{"formula": "GeSb2Se4", "case": "free-standing 2D crystal", "xc": "LDA", "remark": "doubtful", "E_vac − EF [eV]": 5.09}